| crystal | space group | method | remark | result |
|---|---|---|---|---|
| Cr3O5Rb | C2/m | HSE | - | theoretical least direct gap 4.20 eV |
| Tb2S3 | Pnma | HSE | 4f levels left out | theoretical least direct gap 1.50 eV; theoretical band gap with spin-orbit coupling 1.44 eV |